{"compound": "ScInTe2", "system": "(10-10) film, thickness: approx. 11 Å, indexing: ordered cell, substitution: Tl for outermost In", "method": "DFT (PBEsol)", "electron work function [eV]": 3.66}
{"compound": "Ba2CaB2Se2S4", "space_group": "P-1", "method": "HSE06 hybrid DFT", "ΔH_f [eV atom⁻¹]": -1.44}
{"compound": "CaScZnGa", "system": "(110) film, about 7 Å thick, with Mg for the outermost Ca", "method": "DFT (PBEsol)", "average DOS within approximately ±0.2 eV of the Fermi level [states/eV per atom]": 0.588}
{"compound": "TaPtS2Se2", "space_group": "Cm", "method": "HSE06+D3(BJ)", "remark": "doubtful: it includes the strain energy of another functional's geometry", "ΔH_f [eV atom⁻¹]": -0.68}
{"compound": "In2GaAl3Sb6", "space_group": "P1", "system": "neutral Sb vacancy defect (site 3 of 3), 36-atom supercell, elemental reference states", "method": "DFT (PBEsol)", "remark": "doubtful", "E_f [eV]": 2.64}
{"compound": "ScPtIn2", "space_group": "I4/mmm", "system": "(100) facet, film 11.2 angstroms in thickness", "method": "TM", "average DOS within approximately ±0.2 eV of the Fermi level [states/eV per atom]": 0.560}
{"compound": "Y3PtPd2Sn3", "space_group": "P-62m", "method": "PET-MAD-S 1.6 (machine-learned potential)", "G_VRH [GPa]": 46.10, "Hill Young's modulus E_H [GPa]": 118.5, "c11 [GPa]": 151.0, "c12 [GPa]": 53.87, "c13 [GPa]": 72.68, "c33 [GPa]": 129.6}
{"compound": "LaYS2", "space_group": "R-3m", "system": "neutral S vacancy, 28-atom cell, from the pure elements", "method": "r2SCAN+SOC", "E_f [eV]": 4.98}
{"compound": "Pd5SnSe2", "system": "sheet", "method": "HSE06 hybrid DFT", "calculated HOMO-LUMO gap [eV]": 0.000}
{"compound": "MgPdAuZn", "space_group": "F-43m", "method": "DFT-LDA", "remark": "doubtful: it includes the strain energy of another functional's geometry", "ΔH_f [eV atom⁻¹]": -0.54}
{"compound": "Pt2Ni4Al5Ga", "space_group": "Imm2", "system": "dopant pair: middle", "method": "r2SCAN meta-GGA", "average DOS within approximately ±0.4 eV of the Fermi level [states/eV per atom]": 0.392, "pair interaction energy E_int (negative values indicate attraction) [eV]": 0.162}
{"compound": "In2AlNP2", "space_group": "Imm2", "system": "(010) facet, film 5.9 angstroms in thickness", "method": "DFT-LDA", "remark": "doubtful: it includes the strain energy of another functional's geometry", "surface energy σ [J/m^2]": 1.07}
{"compound": "D1a MoNi4", "system": "(101) facet, film 8.9 angstroms in thickness", "method": "r2SCAN meta-GGA", "average DOS within approximately ±0.2 eV of the Fermi level [states/eV per atom]": 0.991}
{"compound": "RaAgSF", "space_group": "P4/nmm", "system": "(100) facet, film 6.4 angstroms in thickness", "method": "DFT (PBEsol)", "E_vac − E_VBM [eV]": 3.73}
{"compound": "Zr2Ti2N3", "space_group": "C2/m", "system": "(001) facet, film 5.1 angstroms in thickness", "method": "PBEsol+DMFT", "calculated band gap [eV]": 0.00}
{"compound": "MgCo6P4", "space_group": "P-6m2", "system": "Te atom occupying a P lattice site (9-fold site), sublattice concentration 1/12", "method": "r2SCAN meta-GGA", "lattice parameter a [angstrom]": 6.591, "lattice parameter c [angstrom]": 3.366, "average distance from the impurity site to the 9 nearest atoms [angstrom]": 2.418, "change in average atomic volume [%]": 3.633}
{"compound": "MgCoO3", "space_group": "R-3", "system": "(0001) surface, 18.0 Å film", "method": "HSE03", "largest single-site spin moment (m_max) [μB]": 1.040}
{"compound": "In2Se", "space_group": "P63/mmc", "system": "(0001) surface, 16.9 Å film", "method": "DFT-LDA", "electron work function [eV]": 3.73}
{"compound": "Sc2PTe2", "space_group": "R-3m", "method": "r2SCAN+SOC", "remark": "doubtful: it includes the strain energy of another functional's geometry", "ΔH_f [eV atom⁻¹]": -1.30}
{"compound": "Mg3Pb4Se7", "space_group": "C2/m", "method": "r2SCAN+rVV10+SOC", "calculated band gap [eV]": 0.68}
{"compound": "cesium tetrachloroplatinate(II)", "space_group": "P4/mmm", "system": "Cu atom occupying a Pt lattice site, sublattice concentration 1/4", "method": "MACE-MPA-0 (machine-learned potential)", "energy of substitution [eV]": -0.31}
{"compound": "α-SnO", "space_group": "P4/nmm", "method": "r2SCAN+rVV10", "average DOS within approximately ±0.4 eV of the Fermi level [states/eV per atom]": 0.041}
{"compound": "Pt4S2Se3Te3", "space_group": "P1", "system": "neutral S self-interstitial, cell size N_atoms = 24", "method": "r2SCAN meta-GGA", "average DOS within approximately ±0.4 eV of the Fermi level [states/eV per atom]": 0.262}
{"compound": "CoNi", "space_group": "P-3m1", "method": "DFT (PBEsol)", "calculated band gap [eV]": 0.00}
{"compound": "Pd2CuAl", "space_group": "I4/mmm", "system": "(100) facet, film 8.0 angstroms in thickness", "method": "DFT (PBEsol)", "remark": "doubtful", "average DOS within approximately ±0.2 eV of the Fermi level [states/eV per atom]": 0.396}
{"compound": "Sc2AuGa3", "space_group": "P3m1", "system": "(11-20) facet, film 8.6 angstroms in thickness", "method": "r2SCAN meta-GGA", "mean distance to the closest neighbouring atom [angstrom]": 2.653, "film thickness (nucleus to nucleus) [angstrom]": 6.885, "shortest interatomic distance d_min [angstrom]": 2.527}
{"compound": "ErAu2Sn", "space_group": "I4/mmm", "method": "DFT (PBEsol)", "net magnetic moment μ [Bohr magnetons per atom]": 0.63}
{"compound": "CaGa4O7", "space_group": "C2/c", "system": "C atom occupying an O lattice site (site 1 of 4), sublattice concentration 1/14", "method": "HSE06 hybrid DFT", "lattice parameter a [angstrom]": 13.60, "unit cell dimension b [angstrom]": 9.113, "lattice parameter c [angstrom]": 5.600, "average distance from the impurity site to the 2 nearest atoms [angstrom]": 1.937, "change in average atomic volume [%]": 2.442}
{"compound": "Pd6Ag5Bi", "space_group": "Cmmm", "system": "(010) surface, 12.5 Å film", "method": "optB88-vdW", "average DOS within approximately ±0.2 eV of the Fermi level [states/eV per atom]": 0.280}
{"compound": "SbAs2Se6", "space_group": "C2/c", "method": "DFT-LDA", "average DOS within approximately ±0.4 eV of the Fermi level [states/eV per atom]": 0.307}
{"compound": "NaYO2", "space_group": "C2/c", "method": "PBE0", "calculated widest gap in the density of states around E_F [eV]": 6.706, "calculated HOMO-LUMO gap [eV]": 6.706}
{"compound": "TaGaOCl4", "system": "Br atom occupying a Cl lattice site in a sheet, sublattice concentration 1/16", "method": "HISS", "E_vac − E_VBM [eV]": 8.01}